Compound & Space group & Case & Theory & Result \\
\hline
rhombohedral V$_2$CAs$_2$ & R$\bar{3}$m & free-standing 2D crystal, 2L & HSE06+D3(BJ) & E$_{vac}$ − E$_F$ 5.13 eV \\
Cu5ZnO8 & F-43m & neutral O interstitial, 28-atom cell, from the pure elements & r²SCAN & formation energy E$_f$ 1.66 eV \\